Calculated properties

compound & space group & case & method & result & experiment \\
\hline
MnZrSi2 & #71 & - & PBEsol & density ρ 5.92 g/cm3; ΔE vs. competing phases 7 meV atom⁻¹; density of states at the Fermi level 0.53 per eV per atom & - \\
Y2MoO6 & C2/c & - & r2SCAN+U & density ρ 5.36 g/cm3; ΔE vs. competing phases -47 meV atom⁻¹ & - \\
Co8FeZr3 & #160 & - & r2SCAN & density ρ 8.29 g/cm3; ΔE vs. competing phases 53 meV atom⁻¹; cohesive energy 5.14 eV per atom; density of states at the Fermi level 0.67 per eV per atom & - \\
CuZrGeAs & #129 & - & r2SCAN & density ρ 7.54 g/cm3; ΔE vs. competing phases -2 meV atom⁻¹; cohesive energy 4.74 eV per atom; density of states at the Fermi level 0.13 per eV per atom & - \\
strontium peroxide & #139 & without spin polarization & r2SCAN+rVV10 & density ρ 4.83 g/cm3; cohesive energy 4.71 eV per atom & SrO2 (I4/mmm): density 4.78 g/cm³ \\
PtTh6C4 & #12 & - & r2SCAN+rVV10 & density ρ 11.38 g/cm3; ΔE vs. competing phases 127 meV atom⁻¹; cohesive energy 7.27 eV per atom; density of states at the Fermi level 0.52 per eV per atom & - \\
OsCs3O4 & #139 & - & r2SCAN & density ρ 5.85 g/cm3; ΔE vs. competing phases -12 meV atom⁻¹; cohesive energy 4.19 eV per atom & - \\
InVNbC & #164 & - & r2SCAN & density ρ 7.67 g/cm3; ΔE vs. competing phases 17 meV atom⁻¹; cohesive energy 5.74 eV per atom; density of states at the Fermi level 0.58 per eV per atom & - \\